Computed values

crystal  system  theory  remark  harmonic frequency [cm-1]
α-cristobalite SiO2(101) surface with 4.9 single silanol groups per nm²  gain peak (mostly the O-H stretch of hydrogen-bonded OH bonded to Si) in the infrared difference spectrum (after less before, reacting groups only, field normal to the surface, 20 cm-1 line width) of the step O-Ru(EtCp)* + N2H4 → O-Ru(NHNH2)* + EtCpH (earlier: Ru(EtCp)(dmpd) binds at O-H and loses dmpd as Hdmpd; dmpd = 2,4-dimethylpentadienyl), supercell cross-section 1.6 nm²  r2SCAN+rVV10  such values missed their lab check in r2SCAN+rVV10; the product may have lower forms  2637